First-principles data

According to r2SCAN+rVV10 with HSE06 band edges, C22H14 in P21 has a p-type pinning level above the valence band edge of -0.75 eV.

According to r2SCAN with HSE06 band edges, CaZrGeO5 in P-1 has a p-type pinning level above the valence band edge of 1.64 eV and a depth of the n-type pinning level below EC of 1.28 eV.

At the r2SCAN with HSE06 band edges level, Heusler Ru2TiSn in Fm-3m shows a p-type pinning level above the valence band edge of -1.83 eV and a depth of the n-type pinning level below EC of 0.21 eV.

At the r2SCAN with HSE06 band edges level, xenotime TbPO4 (remark: only lower bounds) shows a p-type pinning level above the valence band edge of 0.69 eV and a depth of the n-type pinning level below EC of 1.78 eV.

At the r2SCAN with HSE06 band edges level, 4BS (Pb5O4(SO4)) shows a p-type pinning level above the valence band edge of 0.98 eV.

According to r2SCAN with HSE06 band edges, o-Zr3N4 has a p-type pinning level above the valence band edge of 0.73 eV and a depth of the n-type pinning level below EC of -0.24 eV.

According to r2SCAN+rVV10 with HSE06 band edges, MgZnTeSe in R3m has a p-type pinning level above the valence band edge of -0.36 eV and a depth of the n-type pinning level below EC of 0.26 eV.